Calculated properties

Crystal & System & Functional & Remark & Number of cleaved back bonds in the supercell \\
\hline
initially bare ZrN(100), after adsorbing 1.2 O per nm² & 0.84 nm² cell & r²SCAN+rVV10 & a rebuilt layer, which a real surface needn't reach & 1 \\
HBr-covered GaAs(110) (2.2 HBr/nm², initially bare) & 1.35 nm² supercell & r²SCAN+rVV10 & - & 0 \\